At the PBEsol+D3 level, Ga2PAs (Pmn21) (-1% biaxial strain in the (001) plane) shows an electron band mass of 0.08 m0.